Computed values

Task: estimate the HSEsol result for the (100) surface of Zr3Fe (Cmcm) (8.1 Å film) (remark: doubtful: the run may have ended in a false, metastable or unconverged electronic or spin state).
Answer: work function 3.22 eV

Q: What does LDA give for a ScIrAl2(001) slab (Cmcm, no. 63) (thickness t = 7.0 Å)?
A: The work function is 3.96 eV.

Task: estimate the PBEsol result for Bi substituting for Se (next to 2 Mo and 1 Zr) in a sheet of ZrMoSe4 (1 in 24) (remark: doubtful: a missing or small moment may come from starting with too little spin, or none).
Answer: work function 5.56 eV

Task: estimate the LDA result for the (111) surface of L12 Mn3Sb (Pm-3m) (8.7 Å film).
Answer: work function 4.27 eV

Q: What does LDA give for a ScZr4N5(110) slab (I4/m, no. 87) (thickness t = 5.1 Å) (remark: doubtful)?
A: The work function is 2.82 eV.

Q: What does r2SCAN give for a MnFeAl2(100) slab (I-4m2, no. 119) (thickness t = 3.6 Å) (remark: doubtful)?
A: The work function is 3.77 eV.

Task: estimate the r2SCAN result for a V2Sn(101) slab (I4/mmm, no. 139) (thickness t = 9.1 Å) (remark: doubtful).
Answer: work function 3.30 eV

Task: estimate the HSE06 result for a Nb2GaN(11-20) slab (P63/mmc, no. 194) (thickness t = 7.8 Å).
Answer: work function 3.65 eV

Q: What does PBEsol give for a neutral Te-on-Sb antisite in a sheet of MnSbTe (36-atom cell) (remark: doubtful)?
A: The work function is 4.37 eV.

Q: What does HISS give for a (10-11) surface slab of Ba2Sr7 (~10 Å thick ({811} of the parent cubic lattice)) (remark: doubtful: this k-mesh is coarse for a metal)?
A: The work function is 2.46 eV.

Q: What does PBEsol give for a W3MoCr2(110) slab (P4/mmm, no. 123) (thickness t = 6.5 Å)?
A: The work function is 4.88 eV.

Task: estimate the r2SCAN+SOC result for a Mg2Y3In(11-20) slab (P-3m1, no. 164) (thickness t = 10.6 Å).
Answer: work function 3.69 eV

Task: estimate the MVS result for the (010) surface of PtNi3Si4 (P21/m) (8.5 Å film).
Answer: work function 4.82 eV

Q: What does HSE06 give for a (101) surface slab of CaCu4Zn2 (slab thickness of about 8 Å, indexed in the ordered cell, Cu atoms nearest the surface replaced with Au)?
A: The work function is 4.61 eV.

Task: estimate the BEEF-vdW result for a Ni7GaAs2(100) slab (I4/mmm, no. 139) (thickness t = 7.2 Å) (remark: doubtful: the cells may differ in a second way, such as a distortion that only some of them made, so their differences needn't come from the stated change).
Answer: work function 4.83 eV

Q: What does PBEsol give for a Sc4CP2(010) slab (Pbam, no. 55) (thickness t = 10.3 Å)?
A: The work function is 2.90 eV.

Q: What does r2SCAN+SOC give for the (001) surface of Ta2Al (I41/amd) (6.5 Å film)?
A: The work function is 4.58 eV.

Task: estimate the HSE12s result for the (010) surface of Cs2ZnSi (Cmcm) (15.5 Å film).
Answer: work function 2.12 eV

Task: estimate the PBEsol result for a (10-10) surface slab of Ag2CrO2 (approximately 10 Å thick, with Na on the outermost Ag sites).
Answer: work function 2.99 eV

Q: What does HISS give for a Sc2HfNiCu2Al3(010) slab (Amm2, no. 38) (thickness t = 12.0 Å) (remark: doubtful: the k-mesh, or the interpolation on it, may be too coarse)?
A: The work function is 3.62 eV.

Task: estimate the MS-PBEl result for a (100) film of BaAuSn (about 10 Å thick (on the ordered crystal's own axes)).
Answer: work function 2.92 eV

Q: What does r2SCAN give for the (0001) surface of Fr3As (P63/mmc) (11.3 Å film) (remark: doubtful)?
A: The work function is 1.62 eV.

Q: What does HSE06 give for a Cr2GaC(11-20) slab (R-3m, no. 166) (thickness t = 5.7 Å) (remark: doubtful)?
A: The work function is 4.25 eV.

Task: estimate the r2SCAN result for a Pt4Ni(110) slab (I4/m, no. 87) (thickness t = 8.6 Å).
Answer: work function 5.42 eV

Q: What does HSE06 give for an AuAg(001) slab (Pmma, no. 51) (thickness t = 15.0 Å)?
A: The work function is 4.83 eV.

Task: estimate the SG4 result for an Y6GaSb2(10-10) slab (P-62m, no. 189) (thickness t = 7.1 Å).
Answer: work function 3.06 eV

Task: estimate the HSE06 result for a Ti2WCu4Al(001) slab (P21/m, no. 11) (thickness t = 11.3 Å).
Answer: work function 3.54 eV

Q: What does PBEsol give for a (100) surface slab of Fe10Si (≈10-Å-thick layer)?
A: The work function is 4.13 eV.

Q: What does LDA give for a sheet of Hf2Ta2S3Se5 (Pm) (1 layer) (remark: doubtful)?
A: The work function is 5.39 eV.

Task: estimate the TM result for a (100) film of Pd2AuIn2 (about 11 Å thick (on the ordered crystal's own axes)).
Answer: work function 4.24 eV

Q: What does r2SCAN+rVV10 give for a tetragonal MnRh2Sb(100) slab (thickness t = 8.2 Å)?
A: The work function is 4.51 eV.

Task: estimate the HLE17 result for a MgTaRu2(110) slab (Fm-3m, no. 225) (thickness t = 8.8 Å).
Answer: work function 4.81 eV